Computed values

Crystal	Space group	System	Method	Result	lab value
Sr10N4SeS3	P1	-	HSE06	crystal density 4.022 g/cm3; average nearest-neighbor distance 2.646 Å; unit cell dimension a 7.423 Å; length of lattice vector b 7.451 Å; c 9.465 Å; first-shell ⟨d⟩ at the Sr site 2.865 Å	-
MgIrAgIn	P4_2/mmc, no. 131	-	r²SCAN	crystal density 10.74 g/cm3; average nearest-neighbor distance 2.806 Å	-
Fe3Sn2	R-3m	-1.5% biaxial strain in the (0001) plane	PBEsol	density of states within about 0.2 eV of the Fermi energy 0.590 states/eV per atom; near-E_F spin polarization 7.66 %; maximum local spin moment 2.031 μB; E_strain 7.229 meV atom⁻¹; mean in-plane stress σ_∥ (positive = tensile) -4.969 GPa	unstrained Fe3Sn2 (rhombohedral, R-3m): ordered moment 2.02 μB (for Fe, 4.2 K)
CuGeF4	C2/c, no. 15	at a pressure of 6 GPa	r²SCAN	calculated band gap E_g 0.83 eV	-
CsBiS2	R3m, no. 160	-	r²SCAN	ΔH_f -0.89 eV atom⁻¹	-
K2CdSnI6	R3	-	GLLB-SC	effective mass of electrons 0.37 m0	-
Au2Ga	Fm-3m, no. 225	-	r²SCAN	crystal density 13.67 g/cm3; average nearest-neighbor distance 2.635 Å; unit cell dimension a 6.085 Å; ⟨d⟩ from the Ga site to its 8 NNs 2.635 Å	-
C8H18N2Te4	C2/m	+0.75% biaxial strain in the (100) plane	HSE12	calculated band gap E_g 1.54 eV	-
Pd2CoSn	F-43m, no. 216	-	r²SCAN	density of states within about 0.2 eV of the Fermi energy 0.458 states/eV per atom; mean Fermi velocity ⟨v_F⟩ 7.965 10⁵ m/s; near-E_F spin polarization -23.15 %; maximum local spin moment 1.931 μB	-
TaSb	P2_13, no. 198	-	rev-vdW-DF2	density of states within about 0.2 eV of the Fermi energy 0.750 states/eV per atom	-
LaFeSi	P4/nmm, no. 129	(100) biaxial strain, ε = +1.5%	HSE06	cell volume per atom 20.9 Å³/atom	-
TaCo3	I4/mmm	on the lattice of TaIr3	MACE-MPA-0 (machine-learned potential)	elastic stiffness c44 60.34 GPa; polycrystalline Poisson's ratio ν (Hill average) 0.248; speed of sound (longitudinal, polycrystalline) 3.699 km/s; S-wave velocity of the polycrystalline material 2.140 km/s; elastic Debye temperature θ_D 285.9 K	-
Ag7Ni	C2/m	-	HISS	calculated band gap E_g 0.00 eV	-
Mn4Rh4CuIr3Si4	P-43m	-	SCAN+rVV10	total magnetic moment per atom 1.17 Bohr magnetons per atom	-
Ti6MnCo	I4/mmm, no. 139	at a pressure of 1.5 GPa	PBEsol	density of states within about 0.2 eV of the Fermi energy 1.168 states/eV per atom	-
CdAlF5	Immm, no. 71	-	SevenNet-l3i5 (machine-learned potential)	ΔH_f -3.00 eV atom⁻¹	-